Computed values

At the HSE06 at r2SCAN's lattice level, the H_i-B_Si complex in quartz (SiO2) (P3_221, No. 154) (charge 0, C1 symmetry, local vibrational mode: the 3rd highest of 7) (remark: its lab check passed, but had no case like this) shows a vibrational frequency in the harmonic approximation of 1351 1/cm.
At the PBEsol at r2SCAN's lattice level, the N_i-Te_Si complex in diamond cubic Si (Fd-3m, No. 227) (charge +1, Cs symmetry, local vibrational mode: the highest of 3) shows a harmonic frequency calculated in the 64-atom host supercell with one k-point of 1015 1/cm.